Simulation summary

| compound | space group | method | calculated min. direct gap [eV] |
|---|---|---|---|
| Ba4Mn2O7 | Cmce, No. 64 | r²SCAN | 2.00 |